When the (110) face of Y₃AlO₆ [Cmc2₁, no. 36] (slab: large) is calculated with the study of adsorption in HSE06 (starting from r2SCAN's structures), the F adsorption energy (HSE06) is 0.69 eV.

We ran DFT-HSE06 on Sc₂ZrO₅ [Pnma, no. 62] and found that its total magnetic moment per atom is 0.00 Bohr magnetons per atom.

When KCuSn3 [I4mm] is calculated with DFT-r2SCAN, the density ρ is 5.80 g/cm^3, the energy above the lowest-energy combination of other phases is 29 meV per atom, the cohesive energy is 3.04 eV per atom and the DOS at the Fermi level is 0.33 per eV per atom.

We ran DFT-r2SCAN on OsTe2 [Pa-3] and found that its computed bandgap is 0.00 eV.

When CsCl-type LiPd is calculated with DFT-r2SCAN, the density ρ is 7.26 g/cm^3, the cohesive energy is 3.23 eV per atom and the DOS at the Fermi level is 0.285 per eV per atom.

We ran DFT-r2SCAN on Hf₂CoAs [P2₁/m, no. 11] and found that its maximum on-site magnetic moment is 0.78 Bohr magnetons, its magnetization is 0.00 T, its modulus of the electron spin polarization P(E_F) is 0.00 % and its energy gain of the FM state over the most stable alternative spin configuration is -10 meV per magnetic atom.

We ran DFT-r2SCAN on CaMgGeO4 [Pnma] and found that its density ρ is 3.73 g/cm^3, its energy above the lowest-energy combination of other phases is 2 meV per atom and its cohesive energy is 5.39 eV per atom.

We ran DFT-r2SCAN on Mn2ZnN [Cmcm] and found that its E_f is -0.39 eV per atom.

We ran DFT-HSE06 on RbKCO₃ [P2₁/c, no. 14] and found that its computed direct band gap is 5.47 eV, its computed energy gap including spin-orbit interaction is 5.47 eV, its density ρ is 3.01 g/cm^3 and its energy above the lowest-energy combination of other phases is -5 meV per atom.

When ScAlN2 [Pmc21] is calculated with HSE06 with spin-orbit coupling where it matters, over all directions, the conduction-band effective mass is 0.85 m_0.

When LiLaSb₂ [P4/nmm, no. 129] is calculated with DFT-r2SCAN, the density ρ is 6.01 g/cm^3, the energy above the lowest-energy combination of other phases is -28 meV per atom, the cohesive energy is 3.71 eV per atom and the DOS at the Fermi level is 0.18 per eV per atom.

When AgIn₂AsTe₂ [I4̄m2, no. 119] is calculated with DFT-r2SCAN, the electronic contribution to the dielectric constant from r2SCAN is 12.26.